Al(CH3)2* + CuI* -> Al(CH3)2I* + Cu* on Al/Cu-terminated η2 CuAl (001) (lattice parameters b < c < a) by rev-vdW-DF2 → Cu-I bond length in the transition state (breaking bond) 3.23 Å, forming Al-I bond distance at the TS 3.86 Å, magnitude of the TS imaginary frequency with the slab atoms held fixed 27 1/cm, Bader charge on the adsorbate in the transition state (net) -0.93 e, ZPE correction to E_a,fwd -0.01 eV
a single Co adatom on Ag(111) under 3% of biaxial compression by transition-state theory on PBEsol with r2SCAN+rVV10's prefactor (remark: not checked against measurements; only a scale, as the barrier is under 3 kT) → site-to-site jump frequency per path along the easiest direction at 25 °C 2.4e+11 s⁻¹, site-to-site jump frequency per path along the easiest direction at 100 °C 3.7e+11 s⁻¹, site-to-site jump frequency per path along the easiest direction at 250 °C 6e+11 s⁻¹, site-to-site jump frequency per path along the easiest direction at 400 °C 7.8e+11 s⁻¹
Pd_Co in CoSi(100) (Co/Si-terminated, site depth 0.9 Å) by r2SCAN+rVV10 on rescaled rev-vdW-DF2 geometries (remark: the same calculation in rev-vdW-DF2 missed its lab check on pure metals; the slab may have a lower magnetic state) → segregation energy ΔE_seg referenced to a like site 4.3 Å beneath the surface (negative values favour this site) -0.70 eV
ferroelectric Pca2_1 Hf0.5Zr0.5O2(001) film sandwiched between Mo(110) electrodes under short-circuit conditions, 8 cation planes thick, ordered alloy, bcc Mo strained to fit the film, abrupt single-domain model, polarization counted from cubic fluorite, polarized from bottom to top, with one added H atom between cation planes 2 and 3 from the bottom, one per 79 Å², neutral cell, planes counted from the interface that the polarization points away from by r2SCAN+rVV10 (remark: not checked against measurements) → g(E_F) for cation layer 1 0.11 per eV per cation, g(E_F) for cation layer 2 0.0077 per eV per cation, g(E_F) for cation layer 3 0.00043 per eV per cation, g(E_F) for cation layer 4 3.6e-05 per eV per cation, g(E_F) for cation layer 5 5.6e-05 per eV per cation, g(E_F) for cation layer 6 0.00069 per eV per cation
bare monoclinic ZrO2(-111), surface Zr atom (bonded to 6 O, and to O of the adsorbate; 1.1 Å below the adsorbate-free surface's top heavy atom; one of 3 alike) beside reacted Ti(OiPr)4 (split into C9H21O3Ti (on O and Zr) and C3H7O (on Zr)), coverage 0.56 per nm² by r2SCAN+rVV10 (remark: other products may be lower) → shortest Zr–O bond length 2.07 Å, maximum Zr–O bond length 2.23 Å, surface–adsorbate Zr–O bond length 2.28 Å
bare rutile TiO2(110), ordered monolayer of the alcohol C4H10O (R-OH → RO* + H*, R = butyl, H* on a surface anion), 5.23 molecules per nm², 2 per cell by rev-vdW-DF2 (remark: sensitive to the slab's thickness; not every molecule is bonded to the surface; protons moved, so the layer isn't quite the equation's product) → N_gauche in the tails 0 per cell, average number of bonds to the surface 0.5 per molecule, bond distance between the adsorbate O and the surface Ti 1.86 Å
amorphous In-Ga oxide (In:Ga = 1:2), O atom (bonded to 2 Ga; 3.21 Å from the defect) at an O vacancy (charge +2; the missing O was bonded to 1 In and 2 Ga; nearest metals In at 2.1 Å, Ga at 2.2 Å, Ga at 2.4 Å, Ga at 3.0 Å and Ga at 3.7 Å) by HSE06 on r2SCAN geometries (remark: such values missed their lab check; a learned potential made the glass; includes a lasting rearrangement of the glass) → ¹⁷O quadrupole coupling C_Q (eQV_zz/h) -6.54 MHz
Si (Fd-3m) with Ti on 1.56% of the Si sites (7.7×10²⁰ cm⁻³), periodic array of neutral dopants, at the undoped r2SCAN lattice, no spin-orbit coupling by HSE06 on r2SCAN geometries (remark: not checked against measurements) → number of free carriers per dopant atom in the host bands 0.00, calculated undoped host band gap 1.142 eV, calculated gap between occupied and unoccupied bands of the doped supercell at the sampled k-points 1.182 eV